Calculations on ScCrRh6 in P4/mmm with r2SCAN yield an elastic shear modulus of 116 GPa, an elastic modulus (E) of 295 GPa, a ν of 0.27, a crystallographic density D_x of 10.5 g/cm^3, a bulk modulus of 218 GPa and a universal anisotropy index (5G_V/G_R + K_V/K_R − 6) of 0.55.
Calculations on Cs2AgHg2Br8 in C2/m with r²SCAN+rVV10 yield an unscreened plasma frequency of 1.16 eV, a Fermi velocity v_F (rms) of 3.20 ×10⁵ m/s, a ρ·λ of 117 ×10⁻¹⁶ Ω m², a ħω_p,min of 0.03 eV, a maximum plasma frequency of 2.01 eV and a ρλ along the most favorable axis of 38.9 ×10⁻¹⁶ Ω m².
With r2SCAN, we obtain for Ca3Ni4As4 in Immm an ε″ (interband, 3 eV) of 6.2 and an ε″ (interband, 5 eV) of 7.0.
With r²SCAN+rVV10, we obtain for Tl2H2Se in C2/m an effective mass of electrons of 0.36 m0.
Calculations on La8IrIn2 in C2/m with r2SCAN yield a Fermi-level density of states g(E_F) in the presence of SOC of 0.92 per eV per atom.
With r2SCAN, we obtain for Ca4SnS5 in I4/mmm a 11 component of the elastic stiffness tensor in Voigt notation of 113 GPa, a 12 component of the elastic stiffness tensor in Voigt notation of 46.8 GPa, a 13 component of the elastic stiffness tensor in Voigt notation of 22.8 GPa, a 33 component of the elastic stiffness tensor in Voigt notation of 135 GPa, a 44 component of the elastic stiffness tensor in Voigt notation of 28.3 GPa and a 66 component of the elastic stiffness tensor in Voigt notation of 57.8 GPa.
With r2SCAN, we obtain for La3Pt2ZnIn3 in P-62m a bare conduction-electron plasma energy E_p of 3.00 eV, a minimum principal-axis bare plasma energy ħω_p,min of 2.37 eV, a lowest plasmon excitation energy of 12.23 eV, a LSPR quality factor −ε′/ε″ (λ = 633 nm) of 0.36, an α_s (opaque sample) of 41 % and a luminous transmittance T_lum for a 10 nm thin film of 27 %.
Calculations on Zr2At5Cl in Amm2 with r²SCAN+rVV10 yield an E above hull of 13 meV atom⁻¹, a crystallographic density D_x of 6.64 g/cm^3 and an E_form (SOC) of -0.920 eV per atom.